We ran PBEsol on a neutral Pt vacancy in PtPd9Zn2 in P4/mmm (48-atom cell, from the pure elements) and found that its E_form is 1.4 eV.

When ordered AlP0.4Sb0.6 in Imm2, #44 is calculated with HISS+SOC, the calculated largest spacing between adjacent energy levels near the Fermi level is 1.221 eV and the calculated energy gap between occupied and unoccupied states is 1.221 eV.

When the (110) surface plane of SrCaSi (strontium calcium silicide) in F-43m, #216 (film thickness 5.2 Å) is calculated with PBEsol, the calculated min. direct gap is 0.608 eV.

When ordered TaPtSi0.5Ge0.5 in Pm, #6 is calculated with optB86b-vdW, the D(E) averaged from about 0.4 eV below to about 0.4 eV above EF is 0.346 states/eV per atom.

We ran r²SCAN on a neutral missing Mg atom (v_Mg) (4-fold site) in ordered MgSi0.5Ge0.5O3 in P1, #1 (calculated in a cell of 30 atoms) and found that its mean outward relaxation of the nearest neighbours around the defect is -0.199 Å and its largest atomic shift in the host crystal is 0.710 Å.

We ran HSE06 on P-site Ge (Ge_P) (site 1 of 2) in ordered GaP0.75Sb0.25 in Amm2, #38 (x_Ge = 16.7%) and found that its calculated energy gap between occupied and unoccupied states is 0.000 eV.

We ran r²SCAN+rVV10 on a neutral Si-on-Cu antisite in ScRhCuSi2 in I-4m2 (25-atom cell, from the pure elements) and found that its E_form is 0.3 eV.

When Ba2Sr3SnS6 (barium strontium tin sulfide) in C2, #5 is calculated with PBE0, the calculated E_gap is 3.4 eV.

When an atomically thin sheet of PtTaSe3Te in Cm, #8 (N = 2 layers) is calculated with r²SCAN+D3(BJ), the calculated E_gap is 0.0 eV.

When a neutral missing Cu atom (v_Cu) in La2PdCuGe2 (lanthanum palladium copper germanide) in P-6m2, #187 (calculated in a cell of 24 atoms) is calculated with SG4, the D(E) averaged from about 0.4 eV below to about 0.4 eV above EF is 0.663 states/eV per atom.

We ran HSE06 on the (100) surface of BeCdSe2 in Pmn21 (11.7 Å film) and found that its calculated E_gap is 3.0 eV.

When Sn-site Bi (Bi_Sn) (7-fold site) in intermetallic Ru3Sn7 in Im-3m, #229 (1 out of 28) is calculated with r²SCAN, the lattice constant a is 9.413 Å, the mean dopant–neighbour distance over the 7 closest atoms is 2.948 Å and the atomic volume change ΔΩ/Ω0 is 0.271 %.

We ran PBEsol on Sc-site W (W_Sc) in Sc4C3 (scandium carbide) in I-43d, #220 (1 out of 16) and found that its calculated energy gap between occupied and unoccupied states is 0.000 eV.

We ran HSE06 on Ge-site As (As_Ge) in FrAlGe (francium aluminum germanide) in P4/nmm, #129 (1 out of 8) and found that its D(E) averaged from about 0.4 eV below to about 0.4 eV above EF is 0.101 states/eV per atom.

We ran PBEsol on Rb2ThAg2Se4 in C2/m and found that its GH is 17.04 GPa, its E_VRH is 43.63 GPa and its Hill-averaged Poisson ratio is 0.280.

We ran AM05 on a neutral missing Sr atom (v_Sr) in SrGeSe3 in C2/m, #12 (30-atom supercell, referenced to the pure elements) (remark: doubtful: it includes the strain energy of another functional's geometry) and found that its E_form is 5.3 eV.